First-principles data

Compound; Space group; Case; Theory; Electronic density of states near the Fermi level (within about 0.4 eV) [states/eV per atom]
barium rhodium palladium antimonide Ba2Rh3PdSb4; C222; As_Sb defect (site 2 of 3), 1-in-12 replacement; PBEsol; 0.642